First-principles data

At the DFT-PBE level, Pt₃Pd₂Ni₃Si₄ in Pm (+1.5% strain along the [001] axis, no transverse cell relaxation) shows a DOS near EF (about ±0.4 eV) of 0.223 states/eV per atom, a strain energy of 2.524 meV/atom and a uniaxial stress σ (positive in tension) of 3.850 GPa.